La2Pd2SiAs (P-6m2), (11-20) surface, 8.6 Å film by r2SCAN+SOC (remark: doubtful: it includes the strain energy of another functional's geometry) -> surface energy 1.3 J m⁻²